{"formula": "Ag2InSn", "sg": "P-6m2", "case": "+1.5% [0001] uniaxial strain, lateral dimensions fixed", "xc": "DFT (PBE)", "density of states within about 0.2 eV of the Fermi level [states/eV per atom]": 0.400, "energy relative to the unstrained cell [meV/atom]": 1.618, "uniaxial stress, positive in tension [GPa]": 1.617}
{"formula": "Ti2CS2", "sg": "I4/mmm", "case": "+1% equibiaxial strain in (001), other strain components zero", "xc": "LDA (VWN)", "remark": "doubtful", "density of states within about 0.2 eV of the Fermi level [states/eV per atom]": 0.297}